Computed values

| formula | space group | method | formation energy per atom [eV per atom] |
|---|---|---|---|
| CdPb<sub>3</sub>SeTe<sub>3</sub> | #123 | PET-OMat-S (machine-learned potential) | -0.37 |